With DFT-r2SCAN, we obtain for V₃Rh₇ [C2/m, monoclinic] a calculated energy band gap of 0.00 eV.

Calculations on a neutral Hf vacancy (site 2 of 2) in Hf₂GaC [R3m, rhombohedral] (28-atom cell, from the pure elements) with DFT-r2SCAN yield a ΔEf of 5.09 eV.

Calculations on the (110) ZrPtPdIn surface [F4̄3m, cubic] (4.6 Å film) with r²SCAN+SOC yield a WF of 4.14 eV.

With BEEF-vdW, we obtain for a neutral La antisite on the Ba site in Ba₂LaRuO₆ [R3̄, rhombohedral] (30-atom cell, from the pure elements) (remark: not the ground state; doubtful: it includes the strain energy of another functional's geometry) a ΔEf of -0.89 eV.